{"compound": "m-HfO2", "system": "Ti interstitial defect, μ_tot(q = 0) = 0 μB, μ_tot(q = -1) = 1 μB", "method": "r2SCAN meta-GGA", "remark": "the spin is unsure; a lower electronic state was found; such barriers missed their lab check, and real ones can be far lower", "classical capture barrier from the configuration-coordinate curves (electron capture at charge 0) [eV]": 0.13}
{"compound": "monoclinic Ga2O3", "system": "Te dopant on an O site, 3-fold Ga-coordinated O site, mean distance 1.91 Å, total magnetic moment 0 μB for q = +6 and 1 μB for q = +5, metastable configuration for q = +6", "method": "HSE06 hybrid DFT", "remark": "it has rearranged away from the named sites; the same atoms are lower as another defect; one charge is never the lowest (negative U); an unsure charge correction; the host also self-traps holes; such barriers missed their lab check, and real ones can be far lower", "classical capture barrier from the configuration-coordinate curves (hole capture at charge +5) [eV]": 0.02, "Marcus capture barrier (hole capture at charge +5) [eV]": 0.01}
{"compound": "HfZrO4", "space_group": "Pc", "system": "Ga dopant on a Hf site, μ_tot(q = 0) = 1 μB, μ_tot(q = -1) = 0 μB", "method": "HSE06 hybrid DFT", "remark": "the same atoms are lower as another defect; such barriers missed their lab check, and real ones can be far lower", "classical capture barrier from the configuration-coordinate curves (electron capture at charge 0) [eV]": 2.31}
{"compound": "beta-Si3N4", "space_group": "P6_3/m", "system": "Sb dopant on a N site, at the N site with 3 Si neighbors (average distance 1.74 Å), spin moment 1 μB in the -3 charge state and 0 μB in the -4 charge state", "method": "HISS", "remark": "it has rearranged away from the named sites; one charge is never the lowest (negative U); an unsure charge correction; such barriers missed their lab check, and real ones can be far lower", "classical capture barrier from the configuration-coordinate curves (electron capture at charge -3) [eV]": 0.00, "Marcus capture barrier (electron capture at charge -3) [eV]": 0.00}
{"compound": "4H-SiC", "space_group": "P6_3mc", "system": "Pd dopant on a Si site, Si(h) site, total magnetization 2 μ_B (q = 0) and 3 μ_B (q = -1)", "method": "HSE06 hybrid DFT", "remark": "from an extrapolated curve; such barriers missed their lab check, and real ones can be far lower", "classical capture barrier from the configuration-coordinate curves (hole capture at charge -1) [eV]": 1.49}
{"compound": "sapphire (Al2O3)", "system": "Os dopant on an Al site, μ_tot(q = +1) = 2 μB, μ_tot(q = 0) = 1 μB", "method": "HSE06 hybrid DFT", "remark": "from an extrapolated curve; such barriers missed their lab check, and real ones can be far lower", "classical capture barrier from the configuration-coordinate curves (hole capture at charge 0) [eV]": 1.53}
{"compound": "α-quartz SiO2", "space_group": "P3221", "system": "Sn on Si's site next to a vacancy of O, net spin 0 μB at charge 0 and 1 μB at charge -1", "method": "HISS", "remark": "such barriers missed their lab check, and real ones can be far lower", "classical capture barrier from the configuration-coordinate curves (electron capture at charge 0) [eV]": 0.01, "Marcus capture barrier (electron capture at charge 0) [eV]": 0.00}
{"compound": "wurtzite GaN", "system": "complex of a Ge dopant on a Ga site and a H interstitial defect, total spin moment of 0 μB in the +2 charge state and 1 μB in the +1 charge state, with a metastable structure in the +2 charge state", "method": "DD-r2SCAN", "remark": "one charge is never the lowest (negative U); the pair isn't bound at some charges; from an extrapolated curve; such barriers missed their lab check, and real ones can be far lower", "classical capture barrier from the configuration-coordinate curves (electron capture at charge +2) [eV]": 0.08, "Marcus capture barrier (electron capture at charge +2) [eV]": 0.02, "Marcus capture barrier (hole capture at charge +1) [eV]": 0.10}
{"compound": "InGaZnO4", "space_group": "P2/m", "system": "Pt dopant on a Ga site, ordered-cation model, N↑ − N↓ equivalent to 1 μB at q = 0 and 0 μB at q = -1", "method": "DD-r2SCAN", "remark": "such barriers missed their lab check, and real ones can be far lower", "classical capture barrier from the configuration-coordinate curves (electron capture at charge 0) [eV]": 0.00, "Marcus capture barrier (electron capture at charge 0) [eV]": 0.00, "Marcus capture barrier (hole capture at charge -1) [eV]": 0.56}
{"compound": "baddeleyite (ZrO2)", "system": "Al dopant on a Zr site, μ_tot(q = 0) = 1 μB, μ_tot(q = -1) = 0 μB", "method": "r2SCAN meta-GGA", "remark": "the same atoms are lower as another defect; such barriers missed their lab check, and real ones can be far lower", "classical capture barrier from the configuration-coordinate curves (electron capture at charge 0) [eV]": 1.72}